beryllium dichloride (P-3m1)
functional: PBE+D3
static dielectric constant: 71.3

strontium hafnium tin oxide (Sr<sub>2</sub>HfSnO<sub>6</sub>) (P4/mmm), at 3 GPa
functional: HSE06@PBE
computed smallest direct gap: 4.663 eV

calcium lead tin oxide (Ca<sub>2</sub>PbSnO<sub>6</sub>) (Pmm2)
functional: MACE-MPA-0 (machine-learned potential)
volume per atom: 15.8 Å^3/atom

lead hafnium titanium oxide (Pb<sub>2</sub>HfTiO<sub>6</sub>) (P4mm)
functional: MACE-MPA-0 (machine-learned potential)
total energy with respect to the P4/mmm structure: -34.04 meV per atom

Au<sub>2</sub>BiSbS<sub>4</sub> (Cc), +1% uniaxial strain along [001]
functional: PBE
volume per atom: 34.1 Å^3/atom

VCo2 (P-3m1)
functional: revTPSS
computed electronic band gap: 0.00 eV

Cd<sub>3</sub>SeTe<sub>2</sub> (I-4m2)
functional: PBEsol
elastic modulus C<sub>33</sub>: 54.70 GPa
elastic modulus C<sub>44</sub>: 20.02 GPa
ν<sub>H</sub>: 0.354
longitudinal wave velocity of the polycrystalline aggregate: 3.315 km s⁻¹
speed of sound (shear waves, polycrystal): 1.576 km s⁻¹
Debye temperature derived from elastic moduli: 166.1 K

monoclinic GaAlO3 (C2/m), +1.8% shear strain between [001] and [010]
functional: PBEsol
m<sub>e</sub>*: 0.32 m₀

γ-VH2 (Fm-3m)
functional: LDA
K<sub>0</sub>: 201 GPa

zirconium niobium nitride (ZrNbN<sub>2</sub>) (P3m1), +1.5% shear strain between [1-100] and [0001]
functional: CHGNet 0.3.0 (machine-learned potential)
shear stress σ<sub>s</sub>: 0.231 GPa

AlB<sub>3</sub>P<sub>4</sub> (P-43m), +1.5% uniaxial strain along [111]
functional: PBEsol
remark: without LO-TO splitting
ω<sub>max</sub>(Γ): 695 cm^-1

Sn<sub>2</sub>Si<sub>3</sub>C<sub>5</sub> (Cm)
functional: PBE
lattice constant a: 10.87 angstrom
cell length b: 3.282 angstrom
c lattice constant: 8.097 angstrom
mass density: 5.026 g/cc
mean nearest-neighbour (NN) spacing: 1.951 angstrom
β (conventional cell): 119.2 °

FeSe (P4/nmm), -1.5% uniaxial strain along [110]
functional: rev-vdW-DF2
remark: doubtful
lattice constant a: 3.615 angstrom
c lattice constant: 5.511 angstrom
mass density: 6.216 g/cc
mean nearest-neighbour (NN) spacing: 2.299 angstrom
shortest bond length from Se to its first coordination sphere: 2.299 angstrom
first-shell Se bond distance (max.): 2.299 angstrom
experiment: unstrained FeSe (B10, P4/nmm): a = 3.775, c = 5.527 Å; unstrained FeSe (P4/nmm): density 6.7 g/cm³ (300 K)

strontium lead zirconium oxide (SrPbZr<sub>2</sub>O<sub>6</sub>) (I-42m)
functional: PBE
remark: doubtful: it includes the strain energy of another functional's geometry
formation energy: -2.88 eV atom⁻¹

AlNbO4 (P2/c)
functional: WC
Debye temperature derived from elastic moduli: 664.1 K

indium copper oxide (InCuO) (P-42m)
functional: HSE06
computed electronic band gap: 0.00 eV